Simulation summary

We ran r²SCAN+rVV10 on Ruddlesden-Popper ZrBa$_2$O$_4$ (space group #139) and found that its calculated energy gap is 3.6 eV.